PBEsol predicts that tetragonal AgO (P4₂/mmc, No. 131) (biaxially strained by +1.5% in the (001) plane, cell otherwise fixed) has an electronic DOS in a window of about ±0.2 eV centered on the Fermi energy of 0.436 states/eV per atom, a mean Fermi velocity ⟨v_F⟩ of 3.641 10⁵ m/s, a strain-induced change in total energy of 3.979 meV atom⁻¹ and an average in-plane stress (tensile positive) of 3.252 GPa.
optB86b-vdW gives fluorite-type PtSn₂ an electronic DOS in a window of about ±0.2 eV centered on the Fermi energy of 0.359 states/eV per atom, a mean Fermi velocity ⟨v_F⟩ of 8.831 10⁵ m/s, a G_H of 24.05 GPa, a modulus of elasticity (Hill average) of 66.75 GPa, a C11 of 141.2 GPa and a C12 of 78.00 GPa.
r2SCAN gives YFeO3 (P63/mmc) (no spin) an electronic DOS in a window of about ±0.2 eV centered on the Fermi energy of 1.211 states/eV per atom and an energy relative to the ferromagnetically initialized state of 2230 meV per Fe atom.
PBEsol predicts that cubic HfNbFe₄ (F4̄3m, No. 216) has an electronic DOS in a window of about ±0.2 eV centered on the Fermi energy of 1.170 states/eV per atom, a degree of spin polarisation around E_F of -29.16 % and a maximum atom-resolved spin moment of 1.639 μB.
PBEsol predicts that orthorhombic W₃Mo₃B₂P₂ (Amm2, No. 38) (-2% (001) biaxial strain) has an electronic DOS in a window of about ±0.2 eV centered on the Fermi energy of 0.545 states/eV per atom, a strain-induced change in total energy of 13.95 meV atom⁻¹ and an average in-plane stress (tensile positive) of -8.767 GPa.
r2SCAN predicts that tetragonal LaRhAs (I4₁md, No. 109) ([110] axis strained uniaxially by +1.5%) has an electronic DOS in a window of about ±0.2 eV centered on the Fermi energy of 0.523 states/eV per atom, a strain-induced change in total energy of 1.369 meV atom⁻¹ and a uniaxial stress (tension positive) of 1.337 GPa.
PBEsol gives hexagonal VN (P6₃mc, No. 186) an electronic DOS in a window of about ±0.2 eV centered on the Fermi energy of 0.468 states/eV per atom, a mean Fermi velocity ⟨v_F⟩ of 2.275 10⁵ m/s and an E − E(WC-type) of 437.6 meV atom⁻¹.
PBEsol gives monoclinic RuRh₃Co₂ (C2/m, No. 12) an electronic DOS in a window of about ±0.2 eV centered on the Fermi energy of 1.452 states/eV per atom, a degree of spin polarisation around E_F of 1.88 % and a maximum atom-resolved spin moment of 1.156 μB.
SCAN predicts that rhombohedral Si₂GeSn (R3m, No. 160) (strained +3% in shear between [112̄0] and [0001]) has an electronic DOS in a window of about ±0.2 eV centered on the Fermi energy of 0.035 states/eV per atom.
PBEsol+SOC predicts that rhombohedral In₂NTe (R3̄m, No. 166) has an electronic DOS in a window of about ±0.2 eV centered on the Fermi energy of 0.377 states/eV per atom and a mean Fermi velocity ⟨v_F⟩ of 6.752 10⁵ m/s.
PBE gives rammelsbergite (NiAs₂) (Pnnm, No. 58) an electronic DOS in a window of about ±0.2 eV centered on the Fermi energy of 0.400 states/eV per atom.
r2SCAN gives monoclinic TiAl (P2/m, No. 10) (strained +4.5% in shear between [001] and [010]) an electronic DOS in a window of about ±0.2 eV centered on the Fermi energy of 0.648 states/eV per atom.
PBE gives HgTe (I-4m2) an electronic DOS in a window of about ±0.2 eV centered on the Fermi energy of 0.392 states/eV per atom and a mean Fermi velocity ⟨v_F⟩ of 11.05 10⁵ m/s.
rev-vdW-DF2 gives orthorhombic HgB₂CSn (Pmn2₁, No. 31) an electronic DOS in a window of about ±0.2 eV centered on the Fermi energy of 0.300 states/eV per atom.
PBEsol gives ReMoO6 (P4/mmm) (+2% biaxial strain in the (001) plane) an electronic DOS in a window of about ±0.2 eV centered on the Fermi energy of 0.158 states/eV per atom.
r²SCAN+rVV10 gives rhombohedral Pb₄C₃Ge (R3m, No. 160) an electronic DOS in a window of about ±0.2 eV centered on the Fermi energy of 0.207 states/eV per atom.
LDA gives SnCdS2 (P4mm) (at 1.5 GPa) (remark: doubtful) an electronic DOS in a window of about ±0.2 eV centered on the Fermi energy of 0.228 states/eV per atom.
PBE gives monoclinic Mo₂S₃ (P2₁/m, No. 11) (-2.4% (100) biaxial strain) an electronic DOS in a window of about ±0.2 eV centered on the Fermi energy of 0.426 states/eV per atom, a strain-induced change in total energy of 14.27 meV atom⁻¹ and an average in-plane stress (tensile positive) of -5.780 GPa.
PBEsol gives rhombohedral Ni₃Cu₃Sn₂ (R3m, No. 160) (at a pressure of 5 GPa) an electronic DOS in a window of about ±0.2 eV centered on the Fermi energy of 0.440 states/eV per atom.
PBE gives TiSb (P63/mmc) an electronic DOS in a window of about ±0.2 eV centered on the Fermi energy of 0.682 states/eV per atom.
PBE gives tetragonal VMnP (P4/nmm, No. 129) (+1% (110) biaxial strain) an electronic DOS in a window of about ±0.2 eV centered on the Fermi energy of 0.784 states/eV per atom, a degree of spin polarisation around E_F of -28.07 %, a maximum atom-resolved spin moment of 1.542 μB, a strain-induced change in total energy of 3.430 meV atom⁻¹ and an average in-plane stress (tensile positive) of 4.435 GPa.
LAK predicts that TiRe7 (P2/m) has an electronic DOS in a window of about ±0.2 eV centered on the Fermi energy of 0.752 states/eV per atom.
RPBE predicts that Co3Ag3Sn2 (R3m) has an electronic DOS in a window of about ±0.2 eV centered on the Fermi energy of 0.739 states/eV per atom, a degree of spin polarisation around E_F of -47.51 % and a maximum atom-resolved spin moment of 1.620 μB.
WC gives ZrTaCSi (R3m) an electronic DOS in a window of about ±0.2 eV centered on the Fermi energy of 0.688 states/eV per atom and a mean Fermi velocity ⟨v_F⟩ of 3.753 10⁵ m/s.